Benchmark for SrThO3 (Pnma)

### Density
| source | value | notes |
|---|---|---|
| r2SCAN | 7.19 g/cm³ | calculated |
| measured | 7.07 g/cm³ | orthorhombic perovskite, theoretical density |